NbNaO2S (space group P4/mmm) | optB88-vdW (remark: doubtful) | directionally averaged hole effective mass (harmonic mean) 0.440 m_0